| compound | space group | system | method | result |
|---|---|---|---|---|
| AlGa2B3 | No. 147 | - | DFT (r2SCAN) | ρ_calc 4.27 g/cm³; energy relative to competing phases 105 meV atom⁻¹; cohesive energy E_c 4.57 eV per atom; electronic density of states at the Fermi level N(E_F) 0.22 per eV per atom |
| Sn4Si | P-6m2 | - | DFT (r2SCAN) | ρ_calc 4.59 g/cm³; energy relative to competing phases 117 meV atom⁻¹; cohesive energy E_c 3.43 eV per atom |
| Tc3GaO12 | No. 146 | no spin | DFT (r2SCAN) | ρ_calc 4.72 g/cm³; cohesive energy E_c 4.84 eV per atom |
| LaMoGa | P4/nmm | - | DFT (r2SCAN) | ρ_calc 7.46 g/cm³; energy relative to competing phases 214 meV atom⁻¹; cohesive energy E_c 4.38 eV per atom; electronic density of states at the Fermi level N(E_F) 0.44 per eV per atom |
| Ga3S4 | No. 1 | - | r²SCAN+rVV10 | ρ_calc 3.67 g/cm³; energy relative to competing phases 39 meV atom⁻¹; cohesive energy E_c 3.82 eV per atom |
| Cu3W | No. 225 | - | DFT (r2SCAN) | ρ_calc 12.38 g/cm³; energy relative to competing phases 462 meV atom⁻¹; cohesive energy E_c 4.45 eV per atom; electronic density of states at the Fermi level N(E_F) 0.58 per eV per atom |
| MoAgPO4F2 | No. 2 | - | r²SCAN+rVV10 | ρ_calc 4.24 g/cm³; energy relative to competing phases 187 meV atom⁻¹; cohesive energy E_c 4.85 eV per atom |
| MgNiFeSnSe4 | Pc | - | r²SCAN+rVV10 | ρ_calc 5.51 g/cm³; energy relative to competing phases 119 meV atom⁻¹; cohesive energy E_c 3.80 eV per atom; electronic density of states at the Fermi level N(E_F) 0.26 per eV per atom |
| Li2Cu2O3 | P2/m | - | DFT (r2SCAN) | ρ_calc 4.62 g/cm³; energy relative to competing phases 43 meV atom⁻¹; cohesive energy E_c 4.07 eV per atom |
| RuPoBr6 | P-1 | - | r²SCAN+rVV10 | ρ_calc 5.49 g/cm³; energy relative to competing phases 30 meV atom⁻¹; cohesive energy E_c 2.68 eV per atom; electronic density of states at the Fermi level N(E_F) 0.40 per eV per atom |
| (O2)2Al4(F2)F14 | Pm | - | r²SCAN+rVV10 | ρ_calc 2.81 g/cm³; energy relative to competing phases 34 meV atom⁻¹; cohesive energy E_c 4.30 eV per atom |
| Ge2S4F | No. 20 | - | r²SCAN+rVV10 | ρ_calc 3.14 g/cm³; energy relative to competing phases 16 meV atom⁻¹; cohesive energy E_c 3.79 eV per atom |